We ran SevenNet-0 (machine-learned potential) on Pb6ZnSnSe3Te5 (Amm2) (remark: doubtful: the cell and its end members may not have kept one structure) and found that its Pb<sub>6</sub>Sn<sub>2</sub>Se<sub>3</sub>Te<sub>5</sub>–Pb<sub>6</sub>Zn<sub>2</sub>Se<sub>3</sub>Te<sub>5</sub> mixing energy (Amm2 endmembers as reference) is 3.041 meV per atom.